Computed values

Calculations on LiGaSi (space group P6<sub>3</sub>mc) with derived from the RPA on formation and cohesion (on PBEsol's orbitals) yield a formation energy per lithium atom in the random phase approximation of -0.69 eV.

Calculations on LiMgGa2 (space group I4/mmm) with derived from the RPA on formation and cohesion (on PBEsol's orbitals) yield a formation energy per lithium atom in the random phase approximation of -0.91 eV.

Calculations on Li2AuBi (space group F-43m) with derived from the RPA on formation and cohesion (on PBEsol's orbitals) yield a formation energy per lithium atom in the random phase approximation of -0.90 eV.